{"formula": "wurtzite ZnO", "sg": "P63mc", "case": "Sn on Zn's site next to interstitial H, charge +1, atom: O with 1 H at 0.98 Å and 3 Zn at 2.03 to 2.04 Å, 1.0 Å from the defect", "xc": "HSE06 ΔSCF on r²SCAN geometries", "remark": "such values missed their lab check", "change in oxygen 1s binding energy from its perfect-crystal value [eV]": 1.74}
{"formula": "thermal ALD of Mo3Si on Si-terminated Mo3Si(110) from MoCl4, then Si3H8", "case": "doses: 10 Pa for 2 s then 100 Pa for 10 s, with 5 s purges", "xc": "a mean-field microkinetic model on r²SCAN+rVV10//rev-vdW-DF2 (worse than guessing on published processes)", "remark": "this model missed its lab check; some by-products' volatility is assumed; self-limited growth, off the film's composition; the amount may depend on the film's assumed reach", "net per-cycle Mo growth at 300 °C [atoms/nm²]": 25, "net per-cycle Si growth at 300 °C [atoms/nm²]": 49, "net per-cycle Mo growth at 400 °C [atoms/nm²]": 25, "net per-cycle Si growth at 400 °C [atoms/nm²]": 50}